[PBEsol] D019 Fe3Ga: current weighted mean free path at 300 K = 7.3 nm, currents spin polarisation towards the majority = 44 %